DFT results

LaHfGe (No. 69) | optB88-vdW | mean density of states in a window of roughly ±0.4 eV centred on E_F 1.237 states/eV per atom
Mn6GaSn2Si3 (Cmmm), at 16 GPa | HSE06 (remark: doubtful: the cell isn't fully relaxed) | mean density of states in a window of roughly ±0.4 eV centred on E_F 0.356 states/eV per atom | spin polarization ratio near the Fermi energy -41.83 % | largest local spin magnetic moment μ_spin 2.975 Bohr magnetons
Mg₂Cd₃S₃Te₂ (No. 160) | PET-OMat-S (machine-learned potential) | lowest ω_opt(Γ) (< 0 if imaginary) 23.97 cm⁻¹
IrNiSi4 (R-3m) | HSE06 | mean density of states in a window of roughly ±0.2 eV centred on E_F 0.155 states/eV per atom
GaSnIO₆ (No. 149) | PBEsol | calculated bandgap 0.6 eV
B₃N₂P (No. 155) | SCAN0 | calculated bandgap 3.6 eV
L12-ordered AgCu₃ | optB88-vdW | bulk modulus B_0 115 GPa
Ag₂Bi₂SeSF₄ (No. 38) | PET-MAD-S 1.6 (machine-learned potential) (remark: doubtful: the cell and its end members may not have kept one structure) | energy of mixing ΔE_mix (reference states: AgBiSF₂ and AgBiSeF₂, both in space group Cmcm) 0.995 meV per atom
Cu₅Ni (No. 123) | PBEsol (remark: without LO-TO splitting) | highest phonon wavenumber at q = 0 (without LO–TO splitting) 277 cm⁻¹
Cs₂KRbSe₂ (No. 115) | r2SCAN | mean atomic volume 46 Å3/atom
Cd7S2Se2Te3 (R3m) | LDA | calculated bandgap 0.0 eV
CdMg2SeTe2 (C222) | SevenNet-l3i5 (machine-learned potential) (remark: doubtful: the cell is unstable against strain in DFT) | G_H 12.91 GPa | VRH-averaged elastic modulus E 35.26 GPa | ν_H 0.366 | longitudinal sound speed in the polycrystalline material 3.586 km s⁻¹ | polycrystalline shear wave velocity 1.648 km s⁻¹ | elastic-constant Debye temperature T_D 180.3 K
MnRu₄Ga₃ (No. 166), at the lattice parameters of MnCo₄Ga₃ | PBEsol+DMFT | maximum PM-phase persistent d-shell moment 2.571 Bohr magnetons | largest instantaneous d-shell moment m_inst 2.946 Bohr magnetons
In₄AlAsBi₄ (No. 160) | PBEsol | single-crystal elastic constant C44 14.66 GPa | ν_H 0.327 | longitudinal sound speed in the polycrystalline material 2.996 km s⁻¹ | polycrystalline shear wave velocity 1.518 km s⁻¹ | elastic-constant Debye temperature T_D 155.3 K
HfTaSi₂ (No. 123), at the lattice parameters of HfTaAl₂ | OFR2 | mean density of states in a window of roughly ±0.2 eV centred on E_F 0.607 states/eV per atom
MgY₂Zn (No. 225) | PBEsol | mean density of states in a window of roughly ±0.2 eV centred on E_F 1.107 states/eV per atom | average Fermi velocity 2.521 10⁵ m/s | G_H 26.11 GPa | VRH-averaged elastic modulus E 67.17 GPa | single-crystal elastic constant C11 69.39 GPa | single-crystal elastic constant C12 43.84 GPa